{"formula": "amorphous InGaZnO_x (In/Ga/Zn molar ratio 1/3/2)", "case": "O atom (bonded to 2 Ga and 1 Zn at 1.82 to 1.92 Å), melt-quench model no. 3, without defects", "xc": "LAK on r2SCAN geometries", "remark": "such values missed their lab check; a learned potential made the glass", "nuclear quadrupole coupling constant C_Q of ¹⁷O [MHz]": 4.41}
{"formula": "gaseous ZnH(NEtMe)", "case": "name: (ethylmethylamido)hydridozinc", "xc": "PBE0-D3(BJ)//ωB97X-D3(BJ)", "remark": "not checked against measurements; the ion is at best metastable", "EA_ad [eV]": -0.21, "vertical detachment energy (VDE) of the anion [eV]": 0.61}
{"formula": "the reactant complex of the gas-phase reaction Al(CH3)3 + Si(O)(OSiH3)2 → Al(OSi(CH3)(OSiH3)2)(CH3)2", "case": "singlet; second reactant: a molecular model of a silanone, which is an Si=O; surface modeled: silica", "xc": "r2SCAN-D4//ωB97X-D3(BJ)", "remark": "not checked against measurements", "enthalpy relative to the separated reactants at 298 K [kJ/mol]": -30.3}
{"formula": "hydroxylated monoclinic ZrO2 (-111) surface with a bridging OH density of 4.5 nm⁻²", "case": "full inhibitor layer of bis(dimethylamino)dimethylsilane (bound by SiMe2(NMe2)2 + H* → SiC4H12N* + C2H7N), grafting density 2.3 molecules/nm², 1.33 nm² simulation cell", "xc": "r2SCAN+rVV10", "mean Si-O bond length to the surface [angstrom]": 1.61, "mean N-Zr bond length to the surface [angstrom]": 2.64, "mean Q_Bader of a molecule's largest adsorbed fragment [e]": 0.86, "shift in the slab cell's dipole moment on inhibitor coverage, relative to the uninhibited surface (positive end towards vacuum counted as positive) [e Å]": 0.42}
{"formula": "gas-phase dissociative ionization e⁻ + HiPr-amd → (CH3)2CHNC(CH3)NH⁺ (rearranged) + iPr + 2 e⁻", "case": "parent molecule: N,N'-diisopropylacetamidine", "xc": "ωB97M-V//ωB97X-D3(BJ)", "thermochemical onset at 0 K [eV]": 9.02}
{"formula": "gas-phase ion-pair formation e⁻ + MoOCl(NMe2) → MoO(NMe2)⁺ + Cl⁻ + e⁻", "xc": "B2GP-PLYP-D3(BJ)//ωB97X-D3(BJ)", "remark": "not checked against measurements; a ground state's spin is unsure", "thermochemical onset at 0 K [eV]": 8.05}
{"formula": "short-circuited Pt(111)/ZrO2(001)/Pt(111) capacitor with a polar Pca2_1 film", "case": "thickness 8 cation planes, fcc-Pt strained in plane to the ferroelectric, atomically sharp interfaces, monodomain, polarization with respect to the cubic fluorite phase", "xc": "r2SCAN+rVV10", "remark": "not checked against measurements; the electrode is strained by up to 5.3%; an electrode reconstructed", "bulk-normalized out-of-plane polarization at the film's midplane [%]": 108}
{"formula": "gas-phase electron-impact dissociative ionization e + Nb(O)H3 → NbH3⁺ + O + 2e", "xc": "r2SCAN-D4//ωB97X-D3(BJ)", "remark": "not checked against measurements", "thermochemical onset at 0 K [eV]": 16.16}
{"formula": "ilmenite modification of NaNbO3", "case": "unstressed R-3 structure", "xc": "r2SCAN+rVV10", "remark": "not checked against measurements; the ilmenite-type cell's phonons weren't tested", "smallest lattice constant [angstrom]": 5.328, "intermediate unit-cell dimension [angstrom]": 5.328, "longest lattice parameter [angstrom]": 15.360, "V per formula unit [Å3]": 62.93, "maximum atomic displacement from ideal positions [angstrom]": 0.06}
{"formula": "polar orthorhombic (Pca21) HfO2 with Sr on 3.12% of the cation sites and compensating vacancies on 1.56% of the O sites", "case": "fully relaxed, one Hf31SrO63 SQS, uniform shift-across (SA) switching path through Pbcm, O passing through the cation planes", "xc": "LDA", "remark": "the same calculation in r2SCAN+rVV10 missed its lab check; real films switch at far lower fields", "intrinsic coercive field from the maximum slope of the switching path, forward [MV/cm]": 18.9, "Ec (intrinsic, max. path slope, backward) [MV/cm]": 18.9}
{"formula": "free pair of neutral iron and iodine atoms", "case": "projectile: Fe, target: I at rest, energy: lab frame, scattering: classical, potential: repulsive part, state: lowest found", "xc": "scalar-relativistic r2SCAN", "remark": "not checked against measurements", "nuclear stopping cross-section Sn(E) at E = 144 eV [eV Å²]": 273, "nuclear stopping cross-section Sn(E) at E = 432 eV [eV Å²]": 516, "nuclear stopping cross-section Sn(E) at E = 1440 eV [eV Å²]": 921, "nuclear stopping cross-section Sn(E) at E = 4320 eV [eV Å²]": 1460}
{"formula": "Hf(0001)/w-Al0.67Sc0.33N(0001)/Hf(0001) junction in short circuit", "case": "monodomain ordered-alloy slab of 8 cation planes, minority cations forming zigzag chains, hcp Hf strained to be commensurate with the slab", "xc": "r2SCAN+rVV10", "remark": "the same calculation in HSE06 missed its lab check; an interface reacted; a band edge is near the Fermi level in r2SCAN+rVV10, so carriers may spill into the film", "n-type SBH (polarization away from the interface) [eV]": 0.11, "electron barrier height for polarization directed toward the interface [eV]": 0.86, "Schottky barrier for holes ΦBp (P away from the contact) [eV]": 3.08, "hole SBH at the interface on the head side of the polarization vector [eV]": 2.34}